Computed values

Y2ScNa3O6 [C2/m], on the lattice of Y2ScCu3O6 by DFT-PBEsol => lowest zone-centre optic mode frequency (negative when imaginary) -198.2 cm⁻¹, mean high-frequency relative permittivity 3.905, directionally averaged long-wavelength refractive index 1.976
ZrTaFeAl3 [R3m] by PET-OMat-S (machine-learned potential) => lowest zone-centre optic mode frequency (negative when imaginary) 68.18 cm⁻¹
Ag2TiCl6 [R-3] by DFT-PBEsol => lowest zone-centre optic mode frequency (negative when imaginary) 35.29 cm⁻¹, mean high-frequency relative permittivity 5.969, directionally averaged long-wavelength refractive index 2.443
ZnHg3S4 [I-42m] by MACE-MPA-0 (machine-learned potential) => lowest zone-centre optic mode frequency (negative when imaginary) 29.68 cm⁻¹
Ga4Al3NSb6 [R3m] by DFT-PBEsol => lowest zone-centre optic mode frequency (negative when imaginary) -173.2 cm⁻¹
ZnIn2S2Se2 [P1], at 6 GPa by PET-OMat-S+D3(BJ) (machine-learned potential) => lowest zone-centre optic mode frequency (negative when imaginary) 68.84 cm⁻¹
ordered BeTe0.75Se0.25 [Amm2] by DFT (r2SCAN) => lowest zone-centre optic mode frequency (negative when imaginary) 27.95 cm⁻¹
NaLiCuPS4 [I-4], -0.8% isotropic strain within the (001) plane by DFT-PBEsol => lowest zone-centre optic mode frequency (negative when imaginary) 64.10 cm⁻¹, mean high-frequency relative permittivity 5.744, directionally averaged long-wavelength refractive index 2.397, n_e − n_o 0.020
Sn3P4 [P-43m] by MACE-MPA-0 (machine-learned potential) => lowest zone-centre optic mode frequency (negative when imaginary) 82.44 cm⁻¹
MgZr2Sn [P4/mmm] by PET-MAD-S 1.6 (machine-learned potential) => lowest zone-centre optic mode frequency (negative when imaginary) 133.6 cm⁻¹
Ni3S [Cmcm], +4.5% biaxial strain in the (001) plane by PET-OMat-S (machine-learned potential) => lowest zone-centre optic mode frequency (negative when imaginary) 73.22 cm⁻¹
NbMoSi2C4 [P3m1], at 4 GPa by PET-OMAD-S (machine-learned potential) => lowest zone-centre optic mode frequency (negative when imaginary) 71.59 cm⁻¹
B3N2P [Imm2] by DFT (r2SCAN) => lowest zone-centre optic mode frequency (negative when imaginary) 385.0 cm⁻¹, mean κ_lat (T = 300 K) 155.4 W/m-K, average κ_L at room temperature (isotopically pure) 175.4 W/m-K
HgAsP [P3m1] by DFT-PBEsol => lowest zone-centre optic mode frequency (negative when imaginary) 11.03 cm⁻¹
Nb2V3Al [R-3m], +2.4% biaxial (11-20) strain at constant perpendicular cell length by DFT (r2SCAN) => lowest zone-centre optic mode frequency (negative when imaginary) 128.3 cm⁻¹
AgSn2 [Fm-3m], -1.6% isotropic strain within the (111) plane by PET-OMAD-S (machine-learned potential) => lowest zone-centre optic mode frequency (negative when imaginary) 89.28 cm⁻¹
Ta2Nb3Mn [R-3m] by DFT (r2SCAN) => lowest zone-centre optic mode frequency (negative when imaginary) 100.3 cm⁻¹
ScAgGa [P-6m2], +0.75% uniaxial strain along [1-100] by DFT (r2SCAN) => lowest zone-centre optic mode frequency (negative when imaginary) 95.41 cm⁻¹
TiWAl [Cmcm] by hybrid DFT (HSE06) => lowest zone-centre optic mode frequency (negative when imaginary) 101.2 cm⁻¹
Au2Br3Cl [Pm] by rVV10 => lowest zone-centre optic mode frequency (negative when imaginary) 19.45 cm⁻¹
ZrVI6 [P-31m], at 2 GPa by PET-OMat-S+D3(BJ) (machine-learned potential) (remark: not the ground state) => lowest zone-centre optic mode frequency (negative when imaginary) 62.11 cm⁻¹
Ti5Ag3 [P-4m2] by EAM (force field) => lowest zone-centre optic mode frequency (negative when imaginary) 63.44 cm⁻¹
NaH4WNS4 [I-4] by optPBE-vdW => lowest zone-centre optic mode frequency (negative when imaginary) -81.63 cm⁻¹
barium disulfide [Immm], +2.4% isotropic strain within the (010) plane by MACE-MPA-0+D3(BJ) (machine-learned potential) => lowest zone-centre optic mode frequency (negative when imaginary) 67.28 cm⁻¹